monoclinic HfO2 (P21/c), N on O's site next to interstitial Cu, charge 0, on the O site with 4 Hf at 2.14 to 2.25 Å, atom: Cu with 3 O at 1.90 to 2.40 Å, 1 N at 1.92 Å and 5 Hf at 2.56 to 2.83 Å, part of the defect by HSE06 ΔSCF on r2SCAN geometries (remark: such values missed their lab check, which had only other elements) -> Cu 2p core-level binding energy shift relative to substitutional Cu on the Hf site in charge state -3 3.15 eV